First-principles data

Ru (0001), bare, reaction C5H7N2* + H2O → IMe + OH* at a full inhibitor layer of 1,3-dimethylimidazol-2-ylidene (bound by IMe → C5H7N2* + ½ H2; 3.8 per nm²), 1.57 nm² supercell; r2SCAN+rVV10 (remark: this method missed its lab check on layers' densities and losses); activation energy Ea referenced to the adsorbed state: 1.28 eV; transition-state energy relative to the separated reactants: 0.75 eV; final-state energy with products adsorbed, relative to reactants at infinite separation: 0.18 eV; E(separated products) − E(separated reactants): 2.08 eV; energy of the separated products relative to the separated reactants, with surface annealing: 1.43 eV; energy cost of desorbing the volatile by-product: 1.90 eV
amorphous MoO3 with 4.1 OH per nm² (a model of molybdenum's native oxide), carrying the product of Ru(chd)(CO)3 → Ru(chd)(CO)2* + CO, reaction Ru(chd)(CO)2* + H2 → Ru(chd)(CO)2(H2) (which leaves the surface), surface cell area 1.46 nm², p = 10 Pa; transition-state theory on HSE06-D3(BJ)//r2SCAN+rVV10 (remark: not checked against measurements; a spin crossing wasn't calculated; its electronic state is in doubt; no saddle was found; one patch of a glass that a learned potential made; the barrier from the intact adsorbed state is unknown; the precursor's own reaction is doubtful); log10(r_net / s⁻¹) per site at 150 °C, competing reactions neglected: -2.6; log10(r_net / s⁻¹) per site at 250 °C, competing reactions neglected: -0.5; log10(r_net / s⁻¹) per site at 350 °C, competing reactions neglected: 0.8; log10(r_net / s⁻¹) per site at 450 °C, competing reactions neglected: 1.8